HSE run on cubic Rb2HgPdF6 [No. 225] finished: formation energy from the elements = -2.0 eV atom⁻¹
r²SCAN run on rhombohedral Li3Sb5O13 [No. 146] finished: atomic volume = 13 Å³ per atom
r²SCAN run on hexagonal Zr3Ti5Mo [No. 189] finished: calculated bandgap = 0.0 eV
HSE run on Cs2HfO3 [Cmcm] finished: calculated minimum direct band gap = 5.54 eV
r2SCAN+rVV10 run on triclinic BeAlReO6 [No. 1] finished: D_calc = 4.89 g cm⁻³, E_coh = 5.99 eV atom⁻¹
PBEsol+DMFT at 600 K, paramagnetic run on tetragonal Ba2FeRuO6 [No. 139], double counting: following, kelvin: 600 finished: PM-phase electronic gap within DMFT = 0.4 eV, max. long-lived local moment mz (DMFT, PM phase) = 4.6 μ_B, largest equal-time local moment along one axis in DMFT = 4.65 μ_B
r²SCAN run on tetragonal CsNbN2 [No. 122] finished: calculated minimum direct band gap = 2.13 eV
r²SCAN run on hexagonal TiMn6Ge6 [No. 191] finished: maximum atomic magnetic moment μ_max = 2.43 μ_B, spontaneous magnetization = 0.84 T, magnitude of the spin polarization at the Fermi level = 14 %, magnetic energy difference ΔE = E_other − EFM (lowest-energy other order) = 4 meV per magnetic atom
r2SCAN+rVV10 run on rhombohedral PtBTe3 [No. 148] finished: D_calc = 8.11 g cm⁻³, decomposition energy ΔEd (compound minus competing phases) = 32 meV per atom, E_coh = 4.21 eV atom⁻¹
GGA-PBE run on orthorhombic BiGaO3 [No. 54] finished: D_calc = 7.47 g cm⁻³, decomposition energy ΔEd (compound minus competing phases) = 4 meV per atom, E_coh = 4.42 eV atom⁻¹
r2SCAN+U run on monoclinic iron(III) arsenate [No. 14] finished: net magnetization = 0.0 μB/atom
r2SCAN+rVV10 run on orthorhombic Eu2PO3N [No. 36] finished: calculated minimum direct band gap = 0.58 eV
r2SCAN+rVV10 run on CmBO3 [P21/c] finished: D_calc = 9.03 g cm⁻³, E_coh = 6.96 eV atom⁻¹
r2SCANh run on baddeleyite-type scandium oxide fluoride finished: formation energy from the elements = -4.1 eV atom⁻¹
r²SCAN run on Ba7Rh13 [P-3m1] finished: D_calc = 8.95 g cm⁻³, E_coh = 4.34 eV atom⁻¹, DOS at the Fermi level = 0.91 per eV per atom
r2SCAN+U run on tetragonal Rb4Co3FeO8 [No. 99] finished: net magnetization = 0.1 μB/atom
r2SCAN+U run on tetragonal Na2Cr3Si2O8 [No. 75] finished: formation energy from the elements = -2.2 eV atom⁻¹
r²SCAN run on rhombohedral Y2AgF7 [No. 166] finished: calculated bandgap = 3.1 eV
r²SCAN run on rhombohedral NbSBr [No. 160] finished: net magnetization = 0.0 μB/atom
r2SCAN+D4 run on triclinic C3H2N2Cl12 [No. 1] finished: net magnetization = 0.0 μB/atom
r²SCAN run on hexagonal TiZnGe [No. 194] finished: formation energy from the elements = -0.2 eV atom⁻¹
GGA-PBE run on La2MgHfO6 [Fm-3m] finished: D_calc = 7.26 g cm⁻³, decomposition energy ΔEd (compound minus competing phases) = 184 meV per atom, E_coh = 6.66 eV atom⁻¹
r²SCAN run on tetragonal AgIn3As2S2 [No. 115] finished: calculated bandgap = 0.2 eV
a fit to the RPA's screening (on r2SCAN's bands) run on wurtzite magnesium telluride [No. 186] finished: range-separation parameter = 1.09 Å⁻¹
r²SCAN run on monoclinic K3NiS3 [No. 12] finished: net magnetization = 0.0 μB/atom
PET-MAD, by heating in classical dynamics run on orthorhombic NaLiTa2O6 [No. 71], temperature: 800 finished: first structural phase transition temperature (change in average-structure symmetry, MD with a universal MLIP) = 425 K
GGA-PBE run on cubic Nb4Ni5Ga4 [No. 215] finished: formation energy from the elements = -0.3 eV atom⁻¹
r2SCAN+rVV10 run on trigonal BaCu2S2 [No. 164] finished: formation energy from the elements = -1.1 eV atom⁻¹
GGA-PBE run on rhombohedral BCN [No. 160] finished: atomic volume = 12 Å³ per atom
r2SCAN+rVV10 run on monoclinic NH4FeCl3 [No. 8] finished: formation energy from the elements = -0.9 eV atom⁻¹
r2SCAN+rVV10 run on monoclinic OsPS [No. 14] finished: D_calc = 9.29 g cm⁻³, decomposition energy ΔEd (compound minus competing phases) = 71 meV per atom, E_coh = 5.65 eV atom⁻¹ [experimental value: density 9.24 g/cm³ (arsenopyrite type, 298 K, X-ray density)]
r2SCAN linear response, mean field run on Li2NiVO4 [Cm] finished: T_N^MFA (linear response) = 380 K